Calculations on the reaction MoO2Cl2 → MoO2Cl* + Cl* at a full inhibitor layer of (dimethylamino)trimethylsilane (bound by SiMe3(NMe2) → SiC5H14N* + ½ H2; 2.0 per nm²), less one molecule per cell, on bare Mo(110) (1.54 nm² cell, gas at 10 Pa) with transition-state theory on r²SCAN+rVV10 (remark: not checked against measurements; with estimated vibrations) yield a log10 of the gross forward rate per site in s⁻¹ at 400 °C, not corrected for the reverse reaction of 4.2.
With transition-state theory on optB88-vdW//r²SCAN+rVV10, we obtain for the reaction MoOCl4 → MoOCl3* + Cl* at a full inhibitor layer of pyridine (bound by pyridine → C5H4N* + ½ H2; 4.7 per nm²) on clean (110) surface of tungsten (in-plane cell area 1.48 nm², pressure of the gas 10 Pa) (remark: not checked against measurements; each molecule is taken to wait as the bound ion; the adsorbed precursor is ionized, so this holds only at about one per cell; the inhibitors move aside, over an unknown barrier; with estimated vibrations) a log10 of the gross forward rate per site in s⁻¹ at 400 °C, not corrected for the reverse reaction of 2.6.